Calculated properties

GGA-PBEsol run on Ga₆Sr (No. 123) finished: average DOS within approximately ±0.2 eV of the Fermi level = 0.328 states/eV per atom